Pu(HPO$_{3}$)$_{2}$ (space group P$\bar{3}$m1); HSE06 hybrid DFT; computed bandgap energy 3.47 eV
CsMgAuS$_{2}$ (space group Cmme); r2SCAN+rVV10 shifted to the HSE06 gap; a-axis refractive index at 589 nm 2.31; index of refraction for b-polarized light (589 nm) 2.22; refractive index n$_{c}$ at 589 nm 2.33
LaRh$_{6}$Sb$_{4}$ (space group P$\bar{6}$m2); r2SCAN meta-GGA; stiffness coefficient c$_{11}$ 229 GPa; stiffness coefficient c$_{12}$ 134 GPa; stiffness coefficient c$_{13}$ 127 GPa; stiffness coefficient c$_{33}$ 230 GPa; stiffness coefficient c$_{44}$ 52.6 GPa
SrAg$_{8}$Al$_{4}$ (space group I4/mmm); r2SCAN meta-GGA; ⟨ε$_{2}$^inter⟩ (800–2500 nm) 43
LaAu$_{4}$Zn$_{2}$ (space group I4/mmm); r2SCAN meta-GGA; distance between nearest zinc atoms 2.69 Å; distance between nearest gold atoms 2.79 Å; La–Au nearest-neighbor distance 3.01 Å
Eu3GdV4O16 (space group C222); r2SCAN meta-GGA; VBM offset between the two spin channels 0.28 eV; E$_{CBM}$(opposite spin) − E$_{CBM}$ 2.60 eV
CsNbF$_{6}$ (space group R$\bar{3}$); r2SCAN meta-GGA; effective mass of electrons in the (001) plane 35 m0; electron effective mass m$_{e}$* along the c direction 37 m0
CaCu4Ga8 (space group I4/mmm); r2SCAN meta-GGA; electron occupation of the 3d subshell per copper atom 9.7; occupied Cu 3d band centre relative to E$_{F}$ -3.88 eV; electron occupation of the 4s subshell per gallium atom 1.2; occupied Ga 4s band centre relative to E$_{F}$ -6.63 eV; electron occupation of the 4p subshell per gallium atom 2.3; occupied Ga 4p band centre relative to E$_{F}$ -4.31 eV
KLiBe$_{2}$Cl$_{6}$ (space group R$\bar{3}$); r2SCAN with spin–orbit coupling; r2SCAN band gap with spin-orbit coupling 6.56 eV
Zr$_{2}$MnGe$_{2}$ (space group P4/mbm); r2SCAN meta-GGA; distance between nearest germanium atoms 2.53 Å; Mn–Ge nearest-neighbor distance 2.64 Å; Zr–Ge nearest-neighbor distance 2.71 Å
LaYSeS (space group R3m); r2SCAN meta-GGA; Y–S nearest-neighbor distance 2.74 Å; La–S nearest-neighbor distance 2.91 Å; Y–Se nearest-neighbor distance 2.93 Å
Y$_{6}$Ge$_{2}$TeSe$_{3}$ (space group C2/m); r2SCAN+rVV10; Fermi-level density of states 0.28 per eV per atom
BaZrO$_{3}$ (space group R$\bar{3}$); r2SCAN meta-GGA; energy separation between the two highest valence bands 0.05 eV
Ni2TiGe (space group P63/mmc); r2SCAN meta-GGA; absolute value of eQV_zz/h at the titanium nucleus 17.2 MHz; highest NQR transition frequency for Ti 3.68 MHz; principal component of the electric field gradient at the germanium site 12.9 ×10²¹ V/m²; quadrupole asymmetry parameter for germanium 0.00; absolute value of eQV_zz/h at the germanium nucleus 61.4 MHz; highest NQR transition frequency for Ge 10.2 MHz
KBeTiTe3 (space group P21/m); r2SCAN+rVV10; electron occupation of the 3p subshell per potassium atom 6.0; occupied K 3p band centre relative to E$_{F}$ -14.86 eV; electron occupation of the 3d subshell per titanium atom 2.8; occupied Ti 3d band centre relative to E$_{F}$ -1.91 eV; electron occupation of the 5s subshell per tellurium atom 1.7; occupied Te 5s band centre relative to E$_{F}$ -11.36 eV
C$_{6}$H$_{16}$N$_{6}$O$_{10}$Zn (space group C2/c); r2SCAN with spin–orbit coupling; energy separation of the spin-split valence bands 0.00 meV; valence-band spin-splitting strength α$_{v}$ 0.00 eV Å; SOC-induced conduction-band spin splitting 0.00 meV; conduction-band spin-splitting coefficient α 0.00 eV Å
Ba$_{2}$GdMoO$_{6}$ (space group C2/m); HSE06 hybrid DFT; maximum absolute local magnetic moment on Gd (atomic-sphere integration) 6.85 μB; maximum absolute local magnetic moment on Mo (atomic-sphere integration) 0.50 μB
Y$_{8}$BTe$_{4}$S$_{3}$ (space group R$\bar{3}$m); r2SCAN+rVV10; electron occupation of the 4d subshell per yttrium atom 2.1; electron occupation of the 2p subshell per boron atom 2.7; occupied B 2p band centre relative to E$_{F}$ -1.52 eV; electron occupation of the 5s subshell per tellurium atom 1.6; occupied Te 5s band centre relative to E$_{F}$ -12.34 eV; electron occupation of the 5p subshell per tellurium atom 4.6
U$_{2}$N$_{2}$Se (space group P$\bar{3}$m1); r2SCAN meta-GGA; principal component of the electric field gradient at the nitrogen site -0.43 ×10²¹ V/m²; quadrupole asymmetry parameter for nitrogen 0.00; absolute value of eQV_zz/h at the nitrogen nucleus 0.211 MHz; highest NQR transition frequency for N 0.158 MHz; principal component of the electric field gradient at the selenium site 3.29 ×10²¹ V/m²; quadrupole asymmetry parameter for selenium 0.00
Cu$_{3}$Ga$_{7}$ (space group Im$\bar{3}$m); r2SCAN meta-GGA; E$_{f}$ -0.01 eV/atom
Sr$_{3}$CuTa$_{2}$O$_{9}$ (space group C2/m); r2SCAN meta-GGA; energy above the convex hull 17 meV/atom; E$_{coh}$ 6.34 eV/atom; density ρ 7.16 g/cc; spin-orbit-corrected formation energy per atom -2.955 eV/atom
C12H10N4O2 (space group P21/c); r2SCAN+rVV10; volume per atom 8.8 A^3/atom
Li$_{4}$BiRhO$_{6}$ (space group C2); r2SCAN meta-GGA; energy above the convex hull 0.0 meV/atom; E$_{coh}$ 4.23 eV/atom; density ρ 6.05 g/cc; spin-orbit-corrected formation energy per atom -1.598 eV/atom
LaCoB (space group P4/nmm); r2SCAN+rVV10; maximum ρλ over the transport axes 29.9 ×10⁻¹⁶ Ω m²; degree of transport spin polarisation 3 %
YbCuAs$_{2}$ (space group P4/nmm); r2SCAN meta-GGA; magnitude of the Yb spin magnetic moment with spin-orbit coupling 0.13 μB
NiAuZn$_{6}$ (space group P4/mmm); r2SCAN meta-GGA; avg. Bader charge (Ni) -0.29 e; avg. Bader charge (Au) -0.87 e; avg. Bader charge (Zn) 0.19 e
C$_{28}$H$_{20}$Br$_{2}$HgN$_{8}$O$_{2}$ (space group P$\bar{1}$); r2SCAN+rVV10; energy separation between the two highest valence bands 0.02 eV
Cs3V2Cl9 (space group P63/mmc); HSE06 hybrid DFT; computed bandgap energy 2.77 eV
K$_{6}$VP$_{4}$ (space group P6$_{3}$mc); HSE06 hybrid DFT; maximum absolute local magnetic moment on V (atomic-sphere integration) 0.35 μB; maximum absolute local magnetic moment on P (atomic-sphere integration) 0.19 μB
C$_{12}$H$_{12}$Cl$_{2}$CuN$_{4}$O$_{10}$ (space group P$\bar{1}$); r2SCAN+rVV10; absolute value of eQV_zz/h at the chlorine nucleus 1.58 MHz; highest NQR transition frequency for Cl 0.883 MHz
Lu(HSeO$_{3}$)(SeO$_{3}$)·2H$_{2}$O (space group P2$_{1}$2$_{1}$2$_{1}$); r2SCAN+rVV10; b-axis hole mass m$_{h}$,b 3.3 m0; m$_{h}$* along a 5.7 m0; hole effective mass along c 40 m0
SrLa5F17 (space group Cm); r2SCAN meta-GGA; E$_{f}$ -4.45 eV/atom